DFT results

Q: What does r²SCAN give for monoclinic Ru₅NiSi₆ in C2/m (+1% uniaxial strain along [010])?
A: The density of states within about 0.4 eV of the Fermi level is 0.412 states/eV per atom, the energy relative to the unstrained cell is 0.722 meV/atom and the uniaxial stress, positive in tension is 2.060 GPa.

Q: What does GGA-PBEsol give for rhombohedral Pt₅Ni₃ in R3̄m?
A: The spin polarisation near the Fermi level is -61.48 % and the largest spin moment on one atom is 0.818 μB.

Task: estimate the r²SCAN result for tetragonal Sr₂ScTaO₆ in P4/mmm.
Answer: formation energy -3.46 eV per atom

Q: What does GGA-PBEsol give for tetragonal Ag₄Cu₃Al in I4/mmm?
A: The elastic constant C33 is 143.6 GPa, the elastic constant C44 is 69.04 GPa, the Poisson's ratio (Hill average) is 0.371, the longitudinal speed of sound in a polycrystal is 4.414 km/s, the transverse speed of sound in a polycrystal is 1.998 km/s and the elastic Debye temperature is 275.4 K.